Task: estimate the r2SCAN with spin–orbit coupling result for Cs2Mg3F8 in C2/m, no. 12.
Answer: hole-band spin splitting 0.00 meV, valence-band linear Rashba/Dresselhaus spin-splitting coefficient 0.00 eV Å, SOC-induced conduction-band spin splitting 0.00 meV and CB spin-splitting coefficient α 0.00 eV Å